Calculations on a Zn atom (bonded to 4 O at 1.90 to 2.05 Å) in amorphous In-Ga-Zn-O (In:Ga:Zn = 1:3:6) (non-defective cell, melt-quench realization 5) with r²SCAN with semicore states (remark: such values missed their lab check; a learned potential made the glass; the sign means little, as η is near 1) yield a C_Q (e²qQ/h) of ⁶⁷Zn of 18.2 MHz.
With HSE06 on r²SCAN geometries, we obtain for a Zn atom (bonded to 4 O and 1 H; to 4 O without the defect; 1.72 Å from the defect) at interstitial H (charge -1; as H on metal; nearest metals Zn at 1.6 Å, Zn at 1.7 Å, In at 3.1 Å, In at 3.4 Å and Zn at 3.4 Å) in amorphous In-Ga-Zn oxide (In:Ga:Zn = 5:1:6) (remark: such values missed their lab check; a learned potential made the glass; usually not the lowest form at this charge; includes a lasting rearrangement of the glass) a C_Q (e²qQ/h) of ⁶⁷Zn of -13.5 MHz.
With HSE06 on r²SCAN geometries, we obtain for a Zn atom (bonded to 4 O; 2.52 Å from the defect) at interstitial H (charge -1; as a hydroxyl; nearest metals Ga at 2.4 Å, Zn at 2.4 Å, Zn at 2.5 Å, Zn at 2.6 Å and Zn at 2.7 Å) in gallium zinc oxide (amorphous, 1 Ga per 2 Zn) (remark: such values missed their lab check; a learned potential made the glass; metals trap two of the electrons, and in HSE06 such forms are almost never as stable as charge +1) a C_Q (e²qQ/h) of ⁶⁷Zn of 19.1 MHz.
With r²SCAN with semicore states, we obtain for a Zn atom (bonded to 4 O at 1.93 to 2.02 Å) in amorphous In-Ga-Zn-O (In:Ga:Zn = 1:1:4) (non-defective cell, melt-quench realization 6) (remark: such values missed their lab check; a learned potential made the glass) a C_Q (e²qQ/h) of ⁶⁷Zn of 12.5 MHz.